Simulation summary

LiAt (Fm-3m)
functional: hybrid DFT (HSE06)
calculated E$_g$^dir: 3.61 eV
calculated E$_g$^SOC: 2.60 eV

Cr1 Ge2 V1 (P4mm)
functional: DFT (r2SCAN)
crystal density: 7.04 g/cm³
formation energy with respect to competing phases: 180 meV per atom
atomization energy per atom: 3.97 eV/atom
density of states at the Fermi level: 0.54 per eV per atom

perovskite LaRhO$_3$
functional: G0W0 with the Bethe-Salpeter equation (from r2SCAN)
calculated E$_g$^opt (G0W0+BSE): 1.48 eV
lowest zero-momentum exciton energy E$_X$ (G0W0/BSE): 1.49 eV
calculated binding energy of the exciton associated with the optical gap: 0.16 eV
observed: band gap 1.35 eV

Hf1 N4 O4 Sc7 (P4/mmm)
functional: DFT (r2SCAN)
calculated energy band gap: 0.00 eV

α-NaFeO2-type SrHfN$_2$ (R$\bar{3}$m)
functional: r2SCAN+rVV10
E$_{form}$: -1.68 eV/atom

Fe2TaAl (Cm)
functional: DFT (r2SCAN)
remark: the magnetic order is undecided
maximum magnetic moment on an individual atom: 3.02 μB
saturation magnetization: 0.00 T
magnitude of the spin polarisation of the Fermi-level density of states: 0.00 %
lowest energy among non-FM spin configurations, referenced to FM: -19 meV per magnetic atom

Bi1 Mo1 O5 Sm1 (P$\bar{1}$)
functional: r2SCAN+rVV10
average volume per atom: 14.9 Å^3/atom

B3 Zr7 (P$\bar{3}$m1)
functional: DFT (r2SCAN)
calculated energy band gap: 0.00 eV

F7 Fe1 Se1 (P2$_1$)
functional: r2SCAN+U+rVV10
average volume per atom: 15.3 Å^3/atom

Ag2 O3 Sr2 (Fdd2)
functional: hybrid DFT (HSE06)
calculated E$_g$^dir: 3.39 eV
crystal density: 5.93 g/cm³

Ho1 O4 V1 (P2$_1$/c)
functional: DFT (r2SCAN)
remark: 4f moments left out
net magnetization: 0.00 Bohr magnetons per atom

BeB2C2 (Pmc21)
functional: AFQMC on cohesion (against r2SCAN)
AFQMC correction to E$_{coh}$: -0.17 eV/atom